Computed values

## LaLuN$_2$ (space group No. 123)
PBEsol results
calculated E$_g$: 0.0 eV

## ZrTiH4 (space group C2/m), neutral C interstitial, 24-atom cell, from the pure elements
WC results
remark: doubtful: it includes the strain energy of another functional's geometry
defect formation enthalpy ΔH$_f$: 1.4 eV

## MgCdSe2 (space group P3m1), (11-20) surface, 8.6 Å film
PBE+D3 results
remark: doubtful: it includes the strain energy of another functional's geometry
surface energy γ: 0.5 J m-2

## ordered Ga$_{0.5}$Al$_{0.5}$Sb (space group No. 160), (11-20) surface plane, 8.8 Å thick layer
PBE results
average nearest-neighbour interatomic distance: 2.682 Å
slab thickness between the outermost nuclei: 7.221 Å
shortest interatomic contact: 2.668 Å

## ScYO$_3$ (space group No. 161)
LDA results
static k value: 17
experiment: ScYO3 (amorphous): static permittivity 17 (film)

## L21 MnCo$_2$Si, (110) surface plane, 7.8 Å thick layer
LDA results
remark: doubtful
DOS within ~0.2 eV of E$_F$: 0.712 states/eV per atom
near-E$_F$ spin polarization: 24.99 %

## GaAlAsSb (space group No. 25), Sn dopant on a Ga site, on 1 of 8 sublattice sites
PBE+D3 results
calculated E$_{gap}$ (HOMO-LUMO): 0.000 eV

## In2NAs (space group Pmn21)
SevenNet-l3i5 (machine-learned potential) results
V/N: 22 Å³/atom

## TiMo$_2$NbS$_8$ (space group No. 156)
PBE+D3(BJ) results
DOS within ~0.4 eV of E$_F$: 0.303 states/eV per atom

## Ag2GaAlS4 (space group I-4), Co substituting for Ga, 1 in 5
PBEsol results
unit cell dimension a: 5.624 Å
lattice parameter c: 10.45 Å
⟨d$_{NN}$⟩ (dopant site, 4-fold coordination): 2.209 Å
volumetric strain based on volume per atom: -0.787 %

## Ba$_2$CaPbO (space group No. 123)
MS2 results
remark: doubtful: it includes the strain energy of another functional's geometry
ΔE$_f$: -1.4 eV/atom

## GaAl$_2$P$_2$As (space group No. 44), (010) surface plane, 3.9 Å thick layer
LDA results
IP: 5.8 eV